First-principles data

thorium tantalum rhenium nitride (Th₂TaReN₆) in P2₁/c, #14 by HSE → calculated band gap 0.0 eV
CdCsSbSe₃ in Ama2, #40 by r²SCAN → calculated band gap 2.2 eV